First-principles data

Crystal; System; Theory; Remark; Result
dried amorphous SiO2 surface exposing strained Si sites (free OH density 1.4 nm⁻²); "reaction C4H9S* → C4H8 + SH* at a full inhibitor layer of butanethiol (bound by BuSH → C4H9S* + H*; 0.7 per nm²), lateral cell area: 1.45 nm²"; r2SCAN+rVV10; "this method missed its lab check on layers' densities and losses; one patch of a glass that a learned potential made; the slab has a lower form"; "activation barrier 2.45 eV; energy change of reaction, with the products still adsorbed 0.93 eV; ΔE_rxn (separated products) 1.37 eV; by-product desorption energy 0.44 eV"
H-covered Si(100)-(2×1) at 1 ML (one H per dimer atom); reaction Si-H* + SiH2I2 → Si-SiH2I* + HI (ligand exchange on a hydrogen-ended surface), 1.18 nm² slab cell; ωB97M-V//r2SCAN+rVV10 with a CCSD(T) cluster correction; not checked against measurements; "transition-state energy relative to the adsorbed state 1.74 eV; TS energy vs. separated reactants 1.25 eV; reverse activation energy from the adsorbed products 1.13 eV; max(E_j − E_i) over all states i and later states j of the reaction path, including the desorbed state 1.74 eV"